{"formula": "CdHg3Zn3S7", "sg": "R3m", "xc": "PBEsol", "remark": "doubtful: the gap is so narrow that the bands may be inverted", "electron effective mass [electron masses]": 0.05}
{"formula": "C6H3I3", "sg": "P212121", "xc": "rVV10", "electron effective mass [electron masses]": 1.17}
{"formula": "Ga2Al4P3As3", "sg": "#6", "case": "biaxial ε_∥ = -0.5%, (001) plane", "xc": "r2SCAN", "electron effective mass [electron masses]": 0.34}
{"formula": "BaBiLiSSe2", "sg": "#63", "xc": "PBEsol", "electron effective mass [electron masses]": 0.30}
{"formula": "CsScS2", "sg": "#194", "case": "under 0.5 GPa pressure", "xc": "r2SCAN", "electron effective mass [electron masses]": 0.57}
{"formula": "C2H10N2O5", "sg": "#18", "case": "under 2 GPa pressure", "xc": "LAK", "electron effective mass [electron masses]": 1.55}
{"formula": "high-pressure clinoenstatite (MgSiO3)", "sg": "C2/c", "case": "+2% biaxial strain in the (100) plane", "xc": "r2SCAN", "electron effective mass [electron masses]": 0.42}
{"formula": "La2YCu3O6", "sg": "#12", "case": "biaxial ε_∥ = -1.5%, (001) plane", "xc": "LDA", "remark": "doubtful", "electron effective mass [electron masses]": 0.62}
{"formula": "TlNbO4", "sg": "#13", "case": "at the lattice parameters of InNbO4", "xc": "r2SCAN", "electron effective mass [electron masses]": 0.86}
{"formula": "GaAl7P2As6", "sg": "#6", "case": "biaxial ε_∥ = -2%, (100) plane", "xc": "PBEsol", "electron effective mass [electron masses]": 0.32}
{"formula": "CsNbCl6", "sg": "#216", "xc": "LDA", "electron effective mass [electron masses]": 1.19}
{"formula": "B-Ta2O5", "sg": "#15", "case": "biaxial ε_∥ = -2%, (100) plane", "xc": "BEEF-vdW", "electron effective mass [electron masses]": 2.06}